Simulation summary

| Compound | Symmetry | System | Method | Remark | Result |
|---|---|---|---|---|---|
| orthorhombic NiCrO4 (nickel chromate) | Pnma | - | PBEsol+U | doubtful | hole mass (harmonic mean over directions) 3.709 m_e |
| GeHfO4 | Cmmm | -2.4% uniaxial strain along [001], other dimensions held | SevenNet-l3i5 (machine-learned potential) | without LO-TO splitting | highest zone-center phonon frequency 779 cm-1 |
| TaInSe2 | P-6m2 | - | r²SCAN+rVV10 | - | calculated band gap 0.0 eV |
| ZrSSe | - | sheet | HSE06 | - | calculated smallest direct gap 2.027 eV |
| rhombohedral Hf2IrAgSn2 | R3m | +0.8% uniaxial strain along [1-100] | PET-OMat-S+D3(BJ) (machine-learned potential) | - | volume 21 Å³/atom |
| tetragonal GaAl3N4 | P-4m2 | -3.6% biaxial strain in the (110) plane | BLYP | - | volume 11 Å³/atom |
| BiS2 | C2/m | -0.8% uniaxial strain along [100] | SCAN | - | hole mass (harmonic mean over directions) 0.308 m_e |
| AuGaPAs | Pm | - | PET-MAD-S 1.6 (machine-learned potential) | - | formation energy -0.1 eV/atom |
| monoclinic In4AlPAs4 | Cm | -3% biaxial strain in the (010) plane | HSE06@PBE | - | calculated band gap 0.9 eV |
| monoclinic HfV2TiSi8 | Cm | +1% biaxial strain in the (001) plane | r2SCAN | - | longest distance from Si to its first shell of neighbours 3.260 Å; strain normal to the (001) plane -0.626 % |
| orthorhombic Cd4PTe2Br | Pmm2 | +1.6% uniaxial strain along [100] | GLLB-SC | - | hole mass (harmonic mean over directions) 0.380 m_e |
| rhombohedral ZnAl | R-3m | - | r2SCAN | - | lowest optical phonon at the zone centre (negative if imaginary) 136.5 cm⁻¹ |